Within r²SCAN's bands fitted to HSE06's (with spin-orbit coupling), Cd2SbAs (Pca21) is found to have a band gap of the bands used, in HSE06 with spin-orbit coupling of 0.39 eV.
LiCu2VS4 (P-42m) (temperature: 300) was studied in HSE06 hybrid DFT, where its lattice thermal conductivity in its best direction at 300 K by the Boltzmann equation in HSE06 equals 7.87 W/(m K), its mean lattice thermal conductivity with one isotope of each element at 300 K by the Boltzmann equation in HSE06 equals 6.49 W/(m K), its share of the heat-carrying phonons' scattering that is by four-phonon collisions at 300 K by the Boltzmann equation in HSE06 equals 16.5 %, its free path beyond which half of the heat is carried at 300 K by the Boltzmann equation in HSE06 equals 64.8 nm, its lattice thermal conductivity along a at 300 K by the Boltzmann equation in HSE06 equals 7.87 W/(m K) and its lattice thermal conductivity along b at 300 K by the Boltzmann equation in HSE06 equals 7.87 W/(m K).
Sr2RuC18H18Br6 (P-1) was studied in HSE06 hybrid DFT, where its calculated band gap equals 2.5 eV.
CsTaI6 (C2/c) was studied in r²SCAN+rVV10, where its bulk modulus equals 14 GPa.
Cr3O4 (chromium(II,III) oxide) (I41/amd) was studied in r²SCAN+U, where its energy of formation equals -2.2 eV/atom. As measured, Cr3O4 (phase not stated) has a formation enthalpy of -1417.5 kJ/mol, or -2.0987 eV/atom (298 K).
Cs6Rb2HfSnO8 (P1) was studied in HSE06 hybrid DFT, where its calculated least direct gap equals 4.05 eV and its calculated band gap with spin-orbit coupling equals 4.04 eV.
Within r2SCAN meta-GGA, Ni4Ga3Al (Im-3m) is found to have an energy of formation of -0.4 eV/atom.
Within DFT (PBEsol), rock-salt ScSe (Fm-3m) is found to have a phonon-limited resistivity at 300 K along the best direction of 40.73 μΩ cm, a ratio of the highest to the lowest resistivity by direction of 1.00, a phonon-limited resistivity at 77 K by Ziman's formula of 7.93 μΩ cm, a rise of the phonon-limited resistivity with temperature at 300 K of 0.349 % per K, a Drude lifetime of the electrons at 300 K of 3.2 fs and a plasma energy in PBEsol of 6.11 eV.
Within r2SCAN meta-GGA, Zr2CN (R-3m) is found to have a density of 6.89 g/cm³, an energy above competing phases of -6 meV/atom and a states at Fermi level of 0.25 per eV per atom.
As2Te3 (arsenic tritelluride) (P-3m1) was studied in r²SCAN+rVV10, where its net moment equals 0.0 μB/atom.
Within HSE06 hybrid DFT, CaPbZr2O6 (Pmc21) is found to have a calculated band gap of 4.5 eV.
Within r2SCAN meta-GGA, MnFe2GeN (I4/mcm) is found to have a volume of 12 Å³/atom.
Ca2Al3O6 (I-43m) was studied in HSEsol, where its net moment equals 0.0 μB/atom.
Within r²SCAN+rVV10, the (310) surface of PbSn2Po2Te (I4/mmm) is found to have a surface energy of 0.4 J/m2.
CaSn(CO3)2 (R-3) was studied in HSE06, of the electrons alone, at long wavelengths, where its birefringence equals 0.237 and its refractive index equals 1.789.
calcium scandium germanate garnet was studied in r2SCAN meta-GGA, where its shear modulus equals 71 GPa and its Young's modulus equals 180 GPa.
A (101)-oriented surface of Ca3AlSb3 (Pnma) was studied in r2SCAN meta-GGA, where its surface energy equals 0.6 J/m2.
KGaSe2 (C2/c) (gap: HSE06, wavelength: 193, period: 100, width: 30, height: 150) was studied in r²SCAN with the gap of HSE06, with independent particles, where its film's refractive index n at 193 nm equals 2.52 and its film's extinction coefficient k at 193 nm equals 1.43.
Ti3TaN4 (Pm-3m) was studied in r2SCAN meta-GGA, where its density equals 8.06 g/cm³, its energy above competing phases equals 64 meV/atom, its cohesive energy equals 6.88 eV/atom and its states at Fermi level equals 0.42 per eV per atom.
Within r2SCAN meta-GGA, MnTi4(PO4)6 (R-3) is found to have a bulk modulus of 117 GPa.
Cu3Au3Ta2Te8 (R3m) (temperature: 900, bands: hse06, carriers: electrons, doping: 19) was studied in r²SCAN's bands fitted to HSE06's (with spin-orbit coupling), where its band gap of the bands used, in HSE06 with spin-orbit coupling equals 1.54 eV.
Within r2SCAN meta-GGA, Sc3Zr4Tc16Zn (P3m1) is found to have an energy above competing phases of 34 meV/atom and a states at Fermi level of 1.02 per eV per atom.
Within Boltzmann equation in the hybrid HSE06, RbMoBr4 (P21/c) (temperature: 300) is found to have a mean width of the phonons, as a share of their frequency, at 300 K by the Boltzmann equation in HSE06 of 9.11 %.
Within r2SCAN meta-GGA, BaSr2Ge3O9 (P-1) is found to have a density of 4.82 g/cm³, an energy above competing phases of -11 meV/atom and a cohesive energy of 5.38 eV/atom.